DFT results

* FeWTa2 [P4/mmm, tetragonal], ferromagnetically ordered: DFT-PBEsol theoretical energy gap 0.0 eV
* rock-salt YN [Fm-3m], -0.8% biaxial strain in the (110) plane: MACE-MPA-0+D3(BJ) (machine-learned potential) (remark: without LO-TO splitting) highest-frequency Γ mode without LO–TO splitting 245 cm-1